First-principles data

[r2SCAN+rVV10 with HSE06 band edges] cubic CaS(100)/orthorhombic BaZnOS(010) heterojunction: valence offset (film less substrate) = 0.311 eV, conduction offset (film less substrate) = 0.328 eV
[r2SCAN+rVV10 with HSE06 band edges] tetragonal SnO2(110)/monoclinic In2Ge2O7(010) heterojunction: valence offset (film less substrate) = -0.196 eV, conduction offset (film less substrate) = -1.22 eV